Computed values

1. Mo4W2C5Si (P3m1), neutral W_Mo (site 4 of 4), 48-atom supercell: r2SCAN meta-GGA mean density of states in a window of roughly ±0.4 eV centred on E_F 0.319 states/eV per atom
2. trilead tetraoxide (Pb3O4) (Pbam), P_O (3-fold site), on 1 of 16 sublattice sites: SevenNet-l3i5 (machine-learned potential) substitution energy 3.08 eV